Calculated properties

amorphous form of InGaZnO4, O atom (bonded to 1 In, 1 Ga and 1 Zn; 3.91 Å from the defect) at an O vacancy holding one H (charge -1; as H on metal; the missing O was bonded to 2 In and 1 Ga; nearest metals In at 1.9 Å, In at 2.5 Å, Ga at 3.1 Å, Ga at 3.7 Å and Ga at 3.8 Å) by LAK on r2SCAN geometries (remark: such values missed their lab check; a learned potential made the glass; it may ionize in a larger cell; metals trap two of the electrons, and in HSE06 such forms are almost never as stable as charge +1) => quadrupole coupling C_Q of ¹⁷O 4.04 MHz
bare W(110), reaction [C5H7O2]* + WCl5 → Cl* + [C5H7O2]WCl4* at a full inhibitor layer of acetylacetone (enol) (bound by Hacac → C5H7O2* + ½ H2; 2.7 per nm²), 1.48 nm² cell, gas at 10 Pa by transition-state theory on r2SCAN+rVV10 (remark: not checked against measurements; from a constrained structure, not a true saddle; the adsorbed precursor is ionized, so this holds only at about one per cell; the top may be a constrained point on the way into the layer; with estimated vibrations) => Arrhenius activation energy of the reaction from the adsorbed state (400 °C) 0.94 eV, log10 of the prefactor of the reaction from the adsorbed state in s⁻¹ (400 °C) 12.6, log10 of the rate constant of the reaction from the adsorbed state in s⁻¹ (400 °C) 5.6, log10 of the forward rate per site in s⁻¹, ignoring the reverse reaction (400 °C) -0.3
NiSi(010) (MnP-type) / TiN(111) (rock-salt, 7 atomic layers, Ti-terminated) / NiSi(010) (MnP-type) stack, listed from the bottom up, matched at 4:15:4 surface cells, strained by up to 3.7%, each crystal's close-packed rows turned from the last one's by 5° then 5° by LAK + Landauer transport (remark: the same calculation in r2SCAN missed its lab check on sharp joins of pure metals; an idealized interface) => specific resistance 3.92 fΩ m², mean electron reflection probability 68.7 %, Landauer conductance per area 0.1751 ×10¹⁵ S/m²
GaAs (F-43m) with Sn on 6.25% of the Ga sites (1.4×10²¹ cm⁻³), periodic array of neutral dopants, at the undoped r2SCAN lattice, no spin-orbit coupling by LAK on r2SCAN geometries (remark: the same calculation in HSE06 missed its lab check; the Fermi level is uncertain; the sampled k-points may miss some valleys) => Fermi level above the valence band edge 2.002 eV, rise of the absorption edge 0.655 eV
SiCl3* dissociation to SiCl2* + Cl* at the (110) surface of molybdenum by RPBE//rev-vdW-DF2 (remark: the saddle is mainly another motion than the bond's breaking) => activation barrier from the adsorbed reactant 0.03 eV
4H-SiC, C-site Se (Se_C), in its lowest form at each charge by r²SCAN (remark: not checked against measurements) => relaxation volume (charge +2, Fermi level at the valence band top) 13.5 Å³, relaxation volume (charge +2, Fermi level at the conduction band bottom) 14.2 Å³, slope of the formation energy with tensile biaxial strain in the (001) plane (charge +2, Fermi level at the valence band top) -423 meV/%, slope of the formation energy with tensile strain under uniaxial stress along [100] (charge +2, Fermi level at the valence band top) -169 meV/%
CH2CHCH* → CHCHCH* + H* step on the Ni-terminated δ-Ni2Si(100) slab (axes b < a < c) by harmonic transition-state theory on optB88-vdW//rev-vdW-DF2 (remark: the same calculation in rev-vdW-DF2 missed its lab check on barriers) => log10 of the forward rate constant in s⁻¹ (200 °C) 7.9, log10 of the forward rate constant in s⁻¹ (300 °C) 8.8, log10 of the forward rate constant in s⁻¹ (400 °C) 9.5, log10 of the backward rate constant in s⁻¹ (300 °C, per site at unit coverages) 9.0
zinc-blende SiGe, Si-site Rh (Rh_Si), an ordered alloy, net spin 1 μB at charge 0 and 0 μB at charge -1 by HSE06 (remark: the same atoms are lower as another defect) => transition level above valence band (0/-1) 0.76 eV, transition level below conduction band (0/-1) 0.33 eV
Mg in place of Ti at the head-to-tail 90° domain wall on (101) in tetragonal PbTiO3, charge -2, defect at (0.5, 0.5, 0.5) of the non-polar parent's cell, one defect per 89 Å² of wall by r2SCAN on r2SCAN+rVV10 geometries (remark: not checked against measurements; a lower bound) => barrier for the same area of wall without the defect 0.047 eV
aqueous conversion of [Hf(C6H5O7)(OH)2(H2O)2]⁻ (capped octahedral, singlet, ligand bound by 1 alcohol O and 2 carboxyl O, protonated at carboxyl O) to [Hf(C6H5O7)(OH)2(H2O)]⁻ (octahedral, singlet, ligand bound by 1 alcohol OH and 2 carboxyl O, protonated at coordinated alcohol O), balanced by liquid water; ligand, in any protonation state: citrate by PBE0-D3(BJ)/SMD//B3LYP-D4 with no outer waters (remark: not checked against measurements) => standard Gibbs energy change at 25 °C -8.1 kJ/mol
conversion of adsorbed RhF6 and adsorbed zinc into adsorbed RhF5 and adsorbed ZnF on Rh(111) by harmonic transition-state theory on r2SCAN+rVV10//rev-vdW-DF2 (remark: the same calculation in rev-vdW-DF2 missed its lab check on barriers; the energy of spin polarization is rev-vdW-DF2's; the path may rise further; only an estimate, as no saddle converged; the slab's lower magnetic state isn't used) => log10 of the backward rate constant in s⁻¹ (300 °C, per site at unit coverages) -6.7
first intermediate in the aqueous oxidation of the Si-Si bond of SiH2(OH)-Si(SiH3)3 (a cluster model of silicon) by H2O2, 3 further explicit waters, etchant at 1 mol/L, multistep oxidation; at this point: adduct by ωB97M-V/SMD//B3LYP-D4 (remark: a structure keeps a stray imaginary mode) => Si-Si Wiberg bond order (bond to the leaving group) 0.86, intrinsic atomic orbital charge on the central Si 0.95 e, intrinsic atomic orbital charge on the leaving Si -0.24 e
the gas-phase dissociative ionization e⁻ + TeMe(SH) → Te(SH)⁺ + CH3 + 2 e⁻ by ωB97M-V//ωB97X-D3(BJ) (remark: not checked against measurements; a ground state's spin is unsure) => thermochemical threshold energy at 0 K 10.72 eV
amorphous In-Ga-Zn oxide (In:Ga:Zn = 4:2:3), O atom (bonded to 3 In and 1 Zn; 2.55 Å from the defect) at an O vacancy holding two H (charge 0; as two H on metals; the missing O was bonded to 2 In and 2 Ga; nearest metals Ga at 1.7 Å, Ga at 2.2 Å, In at 2.4 Å, In at 2.4 Å and Zn at 3.6 Å) by HSE06 on r2SCAN geometries (remark: such values missed their lab check; a learned potential made the glass) => quadrupole coupling C_Q of ¹⁷O 2.66 MHz
the reaction Al(CH3)* + H* → Al* + CH4* on Cu(111) by harmonic transition-state theory on RPBE//rev-vdW-DF2 => log10 of the forward rate constant in s⁻¹ (200 °C, per site at unit coverages) -7.2, log10 of the forward rate constant in s⁻¹ (300 °C, per site at unit coverages) -3.7, log10 of the forward rate constant in s⁻¹ (400 °C, per site at unit coverages) -1.2, log10 of the backward rate constant in s⁻¹ (300 °C, per site at unit coverages) -0.8
the 180° domain wall on (100) in polar orthorhombic (Pca21) Zr0.75Hf0.25O2, with the tetragonal pattern kept and the polar layers shifted by half a cell, cations ordered with one Hf in each 12-atom cell by r²SCAN (remark: not checked against measurements) => change in polarization across the wall (with oxygen staying in its cation tetrahedron) 103.6 μC/cm²
otherwise H-terminated Si0.75Ge0.25(001)-(2×1), coherently strained to Si (−1.0% strain), reaction SiH2Cl2(g) → SiH2Cl* + Cl* (dissociative adsorption) at the two atoms of one dimer (bare Ge and bare Ge), 2.36 nm² cell by transition-state theory on r2SCAN+rVV10 (remark: this method missed its lab check on barriers; one random arrangement of the alloy) => log10 of the rate of crossing the barrier in s⁻¹ (from the gas at 1 Torr, per free site, 400 °C) 1.4, log10 of the rate of crossing the barrier in s⁻¹ (from the gas at 1 Torr, per free site, 600 °C) 1.5, log10 of the rate of crossing the barrier in s⁻¹ (from the gas at 1 Torr, per free site, 800 °C) 1.5, log10 of the rate of crossing the barrier in s⁻¹ (from the gas at 1 Torr, per free site, 1000 °C) 1.6, log10 of the rate constant of crossing the barrier in s⁻¹ (from the adsorbed state, 400 °C) 9.5, log10 of the rate constant of crossing the barrier in s⁻¹ (from the adsorbed state, 600 °C) 10.0
GaN, vacancy–Ge defect pair (V_Ga–Ge_Ga), charge +1, spin 3/2, about C1 symmetry, nucleus: Ga with 4 N at 1.93 to 1.94 Å, 3.89 Å from the atom with the most spin, mean of 3 alike by PBEsol on HSE06 geometries (remark: the ground state is unsure) => quadrupole coupling eQVzz/h of ⁶⁹Ga 10.3 MHz, net spin on the atom (in its Voronoi cell) -0.001 electrons
alpha-quartz SiO2 (P3221), C on Si's site next to interstitial Cu, charge +2, spin 1/2, about C1 symmetry, nucleus: O with 1 Si at 1.61 Å and 1 Cu at 1.80 Å, 1.8 Å from the atom with the most spin by HSE06 => principal ¹⁷O hyperfine value (smallest in size) 7.16 MHz, principal ¹⁷O hyperfine value (middle in size) 7.32 MHz, principal ¹⁷O hyperfine value (largest in size) -56.3 MHz, core-polarization part of the isotropic ¹⁷O hyperfine coupling 16.6 MHz
h-BN, H–vacancy defect pair (H_i–V_B), at the measured lattice, charge 0, spin 1, about C2v symmetry, nucleus: H with 1 N at 1.02 Å, part of the defect, 1.96 Å from the atom with the most spin by HSE06 => isotropic ¹H hyperfine coupling a -8.14 MHz, axial ¹H hyperfine coupling b (A∥ = a + 2b) 9.90 MHz, net spin on the atom (in its Voronoi cell) 0.089 electrons, net s spin on the atom (in its PAW sphere) -0.004 electrons, net p spin on the atom (in its PAW sphere) 0.011 electrons
pair of neutral Ti and As atoms in vacuum, lowest electronic state found, relative to the separate atoms by scalar-relativistic PBE0 (remark: not checked against measurements) => interaction energy (2 Å apart) -1.695 eV
NiSi (Pnma), free-standing [010] nanowire (d = 1 nm), 22 atoms per repeat, as Ni11Si11, 300 K, current along the wire by r²SCAN (remark: not checked against measurements; another spin state competes) => ballistic conductance 5.94 G₀, ballistic conductance per cross-sectional area 0.588 ×10¹⁵ S/m², ratio to the bulk's ballistic conductance per area 1.04, ratio to the bulk's conductivity (at the same constant relaxation time) 0.490
an isolated pair of neutral Zr and Rh atoms, lowest electronic state found, classical scattering by the repulsive part of the potential, by centre-of-mass energy by scalar-relativistic r2SCAN (remark: not checked against measurements) => momentum-transfer cross section (at 100 eV) 4.42 Å², momentum-transfer cross section (at 300 eV) 2.98 Å², momentum-transfer cross section (at 1000 eV) 1.75 Å², momentum-transfer cross section (at 3000 eV) 0.928 Å²
monoclinic ZrO2 (P21/c), F on O's site next to a vacancy of O, in its lowest form at each charge by DD-r2SCAN (remark: not checked against measurements) => relaxation volume (charge 0) 0.1 Å³